DFT results

| Crystal | Space group | Method | Enthalpy of formation [eV atom⁻¹] |
|---|---|---|---|
| stannite Cu2MgSnSe4 | - | r2SCAN | -0.6 |
| triclinic Ba16Al31SbO64 | P1, triclinic | r2SCAN | -3.3 |